Formula  Space group  Case  Theory  Remark  Result
blue gold (AuIn₂)  -  uniaxially strained by +1.5% along [111], zero transverse strain  DFT (r2SCAN)  -  mean distance to the nearest neighbour 2.858 Å; shortest distance from In to its first shell of neighbours 2.858 Å; longest distance from In to its first shell of neighbours 2.873 Å
F₇PPb  P1̄  -  optB86b-vdW  doubtful: it includes the strain energy of another functional's geometry  formation energy -2.63 eV/atom
AuPt₃Zn₄  P4/mmm  uniaxially strained by +1.5% along [100], zero transverse strain  MACE-MPA-0 (machine-learned potential)  -  energy relative to the unstrained cell 2.268 meV/atom; uniaxial stress, positive in tension 3.127 GPa
Br₆GaTi  R3̄  -  SevenNet-l3i5 (machine-learned potential)  -  volume 28.4 Å³/atom
Cd5Hg3Se6Te2  R3m  +1.5% uniaxial strain along [1-100]  HISS  -  computed band gap 0.50 eV
AgAu3Sn  C2/c  -  DFT (r2SCAN)  -  density of states within about 0.2 eV of the Fermi level 0.283 states/eV per atom
NbAs  I41md  +1.5% shear strain between [100] and [001]  DFT (r2SCAN)  -  mean distance to the nearest neighbour 2.619 Å; shortest distance from As to its first shell of neighbours 2.613 Å; longest distance from As to its first shell of neighbours 2.637 Å
CoO₃Pd  R3  R3 site ordering, fraction of unlike pairs = 62%  OFR2  doubtful: it includes the strain energy of another functional's geometry  energy relative to the R-3 order 24.77 meV/atom
BaFSbSe₂  P2₁/c  -  r2SCAN+D3(BJ)-ATM  -  mean electron effective mass 0.45 m_e
Mg3Ag2P2S  P4/mmm  at 8 GPa  DFT (r2SCAN)  -  density of states within about 0.2 eV of the Fermi level 0.369 states/eV per atom
HgPbSe  P3m1  -  OFR2  -  volume 29.1 Å³/atom
CaFeIrGe2  F222  I-4m2 order  PBEsol+DMFT  -  largest lasting moment of a d shell in the paramagnet 1.366 μB; largest instantaneous moment of a d shell 2.108 μB; mass enhancement of the quasiparticles 2.363